Q: What does r2SCAN+rVV10 give for SrAuBi2 (space group Cmcm)?
A: The small-sphere absorption in water over the 400–700 nm range is 15 μm²/μm³ and the small-sphere absorption in water over the 700–1350 nm range is 5.2 μm²/μm³.